Simulation summary

We ran hybrid DFT (HSE06) on the niobium-tin pair (Nb_Hf–Sn_Hf) in monoclinic HfO₂ (space group P2₁/c) (charge 0, spin 1/2, about C1 symmetry, nucleus: Hf with 7 O at 2.05 to 2.25 Å, 3.4 Å from the atom with the most spin) (remark: hardly checked against measurements for such a metal; the isotropic part lacks core polarization) and found that its ¹⁷⁷Hf Fermi contact hyperfine interaction is 8.11 MHz and its dipolar ¹⁷⁷Hf hyperfine coupling constant T (A∥ = a_iso + 2T) is 0.55 MHz.